Sc5Ir6Sn (space group C2/m), neutral B interstitial, 24-atom cell, from the pure elements; OFR2 (remark: doubtful: it includes the strain energy of another functional's geometry); formation energy E_f 1.83 eV
SrCu2Se2 (space group P-3m1), (11-20) surface, 4.1 Å film; HSE06; average nearest-neighbour interatomic distance 2.501 Å; separation of the film's two opposite outermost atomic planes 2.272 Å; minimum distance between any two atoms 2.375 Å